Simulation summary

Q: What does r2SCAN meta-GGA give for Fe5Ni5Cu2 (space group C2/m, No. 12)?
A: The site-projected magnetic moment of Cu is 0.07 μ_B.

Q: What does r2SCAN meta-GGA give for TiVRhAl (space group F-43m, No. 216)?
A: The site-projected magnetic moment of Ti is 0.23 μ_B, the site-projected magnetic moment of V is 2.26 μ_B and the site-projected magnetic moment of Rh is 0.06 μ_B.

Q: What does r2SCAN meta-GGA give for Co2Ni2Pt (space group C2/m)?
A: The site-projected magnetic moment of Co is 2.07 μ_B, the site-projected magnetic moment of Ni is 0.83 μ_B and the site-projected magnetic moment of Pt is 0.37 μ_B.

Q: What does r2SCAN meta-GGA give for Ca5Rh2Sb (space group I4/mcm, No. 140)?
A: The site-projected magnetic moment of Sb is 0.03 μ_B.

Q: What does r2SCAN+U give for HgNiCoF6 (space group P-31c, No. 163)?
A: The site-projected magnetic moment of Ni is -1.75 μ_B and the site-projected magnetic moment of Co is 2.64 μ_B.

Task: estimate the r2SCAN meta-GGA result for MoCrCoIr (space group Pmmm).
Answer: site-projected magnetic moment of Mo -0.50 μ_B, site-projected magnetic moment of Cr 2.31 μ_B, site-projected magnetic moment of Co -1.32 μ_B and site-projected magnetic moment of Ir -0.03 μ_B

Q: What does r2SCAN meta-GGA give for Zr4PdZn3 (space group P4/mmm, No. 123)?
A: The site-projected magnetic moment of Pd is 0.11 μ_B.

Task: estimate the r2SCAN meta-GGA result for BaPtPbH2 (space group P6_3/mmc, No. 194).
Answer: site-projected magnetic moment of Ba 0.04 μ_B, site-projected magnetic moment of Pt 0.05 μ_B and site-projected magnetic moment of Pb 0.12 μ_B

Q: What does r2SCAN meta-GGA give for NiPd4Zn3 (space group P4/mmm)?
A: The site-projected magnetic moment of Ni is 0.71 μ_B.

Task: estimate the r2SCAN+U result for Am2TaVO6 (space group P21/c).
Answer: site-projected magnetic moment of Am 5.80 μ_B and site-projected magnetic moment of V -2.12 μ_B

Q: What does r2SCAN meta-GGA give for Y6RhAl2 (space group P-62m, No. 189)?
A: The site-projected magnetic moment of Rh is 0.06 μ_B and the site-projected magnetic moment of Al is -0.10 μ_B.

Q: What does r2SCAN meta-GGA give for Fe3Ir (space group P4/mmm, No. 123)?
A: The site-projected magnetic moment of Ir is 0.84 μ_B.

Task: estimate the r2SCAN+U result for RbK2PuF6 (space group P21/c).
Answer: site-projected magnetic moment of Pu 4.37 μ_B

Q: What does r2SCAN meta-GGA give for Eu2Pd3Si (space group R-3m, No. 166)?
A: The site-projected magnetic moment of Eu is 6.83 μ_B and the site-projected magnetic moment of Si is -0.04 μ_B.

Q: What does r2SCAN+rVV10 give for Sr2Sc2Sb2S (space group I4/mmm)?
A: The site-projected magnetic moment of Sr is 0.04 μ_B and the site-projected magnetic moment of Sc is 0.29 μ_B.

Task: estimate the r2SCAN meta-GGA result for UCuP2 (space group I4/mmm, No. 139).
Answer: site-projected magnetic moment of U 2.07 μ_B